Simulation summary

Formula	System	Theory	Remark	Result
a free-standing (110) film of 10 cation layers cut from zinc blende (F-43m) AlN	indexed on a 4.4 × 4.4 × 4.4 Å cell, 2×2 cell, with 3 H2O taken up on each face per 54 Å² cell	r²SCAN+rVV10	not checked against measurements	average bond length in cation layer 1 from the surface (averaged over both surfaces) 1.857 angstrom; average bond length in cation layer 2 from the surface (averaged over both surfaces) 1.865 angstrom; average bond length in cation layer 3 from the surface (averaged over both surfaces) 1.894 angstrom; average bond length in cation layer 4 from the surface (averaged over both surfaces) 1.889 angstrom; average bond length in cation layer 5 from the surface (averaged over both surfaces) 1.889 angstrom
a free-standing (110) film of 4 cation layers cut from α-PbO2-type (Pbcn) GeO2	indexed on a 4.3 × 5.3 × 4.8 Å cell, bare	r²SCAN+rVV10	not checked against measurements	average bond length in cation layer 1 from the surface (averaged over both surfaces) 1.869 angstrom; average bond length in cation layer 2 from the surface (averaged over both surfaces) 1.887 angstrom
freestanding (110)-oriented ZrO2 thin film 8 cation layers thick, cut from the ferroelectric orthorhombic Pca2_1 phase	c as the polar axis, biaxial strain of -1.5%, no adsorbates	r²SCAN+rVV10	not checked against measurements	average bond length in cation layer 1 from the surface (averaged over both surfaces) 2.069 angstrom; average bond length in cation layer 2 from the surface (averaged over both surfaces) 2.131 angstrom; average bond length in cation layer 3 from the surface (averaged over both surfaces) 2.134 angstrom; average bond length in cation layer 4 from the surface (averaged over both surfaces) 2.137 angstrom
a free-standing (100) film of 6 cation layers cut from cubic (Fm-3m) HfO2	bare, held to its symmetry	r²SCAN+rVV10	not checked against measurements; keeps its phase only while its symmetry is held	average bond length in cation layer 1 from the surface (averaged over both surfaces) 2.050 angstrom; average bond length in cation layer 2 from the surface (averaged over both surfaces) 2.176 angstrom; average bond length in cation layer 3 from the surface (averaged over both surfaces) 2.178 angstrom
β-Ga2O3(010) slab in vacuum (10 cation layers, bulk space group C2/m)	indexed in a 12.2 × 3.0 × 5.8 Å basis, double-sided NH3 adsorption, 2 per side per 69 Å² cell	r²SCAN+rVV10	not checked against measurements	average bond length in cation layer 1 from the surface (averaged over both surfaces) 1.878 angstrom; average bond length in cation layer 2 from the surface (averaged over both surfaces) 1.927 angstrom; average bond length in cation layer 3 from the surface (averaged over both surfaces) 1.919 angstrom; average bond length in cation layer 4 from the surface (averaged over both surfaces) 1.930 angstrom; average bond length in cation layer 5 from the surface (averaged over both surfaces) 1.928 angstrom
freestanding (100)-oriented brookite (Pbca) TiO2 film 8 cation layers thick	indices based on a 9.2 × 5.4 × 5.1 Å unit cell, bare surfaces	r²SCAN+rVV10	not checked against measurements	average bond length in cation layer 1 from the surface (averaged over both surfaces) 1.852 angstrom; average bond length in cation layer 2 from the surface (averaged over both surfaces) 1.940 angstrom; average bond length in cation layer 3 from the surface (averaged over both surfaces) 1.943 angstrom; average bond length in cation layer 4 from the surface (averaged over both surfaces) 1.943 angstrom
freestanding MgO thin film with (110) surfaces and 10 cation layers derived from the Fm-3m rocksalt structure	cell: 2×2, cell area: 50 Å², HF uptake: 5 per face per cell	r²SCAN+rVV10	not checked against measurements	average bond length in cation layer 1 from the surface (averaged over both surfaces) 2.015 angstrom; average bond length in cation layer 2 from the surface (averaged over both surfaces) 2.055 angstrom; average bond length in cation layer 3 from the surface (averaged over both surfaces) 2.095 angstrom; average bond length in cation layer 4 from the surface (averaged over both surfaces) 2.093 angstrom; average bond length in cation layer 5 from the surface (averaged over both surfaces) 2.094 angstrom
a free-standing (100) film of 6 cation layers cut from monoclinic (P21/c) Hf0.5Zr0.5O2	Hf and Zr in alternate planes, with 1 × (O replaced by 2 F) on each face per 27 Å² cell	r²SCAN+rVV10	not checked against measurements	mean cation–anion bond length in cation layer 1 (numbered from the higher-vacuum-level side) 2.065 angstrom; mean cation–anion bond length in cation layer 2 (numbered from the higher-vacuum-level side) 2.135 angstrom; mean cation–anion bond length in cation layer 3 (numbered from the higher-vacuum-level side) 2.134 angstrom; mean cation–anion bond length in cation layer 4 (numbered from the higher-vacuum-level side) 2.134 angstrom; mean cation–anion bond length in cation layer 5 (numbered from the higher-vacuum-level side) 2.133 angstrom; mean cation–anion bond length in cation layer 6 (numbered from the higher-vacuum-level side) 2.082 angstrom
free-standing wurtzite (P6_3mc) ZnO(10-10) slab with 3 cation layers	clean slab	r²SCAN+rVV10	not checked against measurements	average bond length in cation layer 1 from the surface (averaged over both surfaces) 1.921 angstrom; average bond length in cation layer 2 from the surface (averaged over both surfaces) 1.967 angstrom
free-standing (110) film of 8 cation layers cut from zinc blende (F-43m) GaN	indices based on a 4.5 × 4.5 × 4.5 Å unit cell, bare surfaces	r²SCAN+rVV10	not checked against measurements	average bond length in cation layer 1 from the surface (averaged over both surfaces) 1.868 angstrom; average bond length in cation layer 2 from the surface (averaged over both surfaces) 1.949 angstrom; average bond length in cation layer 3 from the surface (averaged over both surfaces) 1.954 angstrom; average bond length in cation layer 4 from the surface (averaged over both surfaces) 1.948 angstrom
free-standing α-Al2O3(01-12) thin film (corundum, R-3c, 5 cation layers)	indices based on a 4.8 × 4.8 × 13.0 Å unit cell, bare surfaces	r²SCAN+rVV10	not checked against measurements	mean cation–anion bond length in cation layer 1 (numbered from the higher-vacuum-level side) 1.785 angstrom; mean cation–anion bond length in cation layer 2 (numbered from the higher-vacuum-level side) 1.891 angstrom; mean cation–anion bond length in cation layer 3 (numbered from the higher-vacuum-level side) 1.890 angstrom; mean cation–anion bond length in cation layer 4 (numbered from the higher-vacuum-level side) 1.913 angstrom; mean cation–anion bond length in cation layer 5 (numbered from the higher-vacuum-level side) 1.853 angstrom